Computed values

crystal  symmetry  case  functional  density of states within about 0.4 eV of the Fermi level [states/eV per atom]
MoAs  P63/mmc  Sb substituting for Mo (site 2 of 2), 1 in 16  PBEsol  0.491
RuIrBr$_{6}$  P-31m, no. 162  neutral Br vacancy ($\mathrm{V_{Br}}$), calculated in a cell of 24 atoms  r2SCAN+D3(BJ)  0.440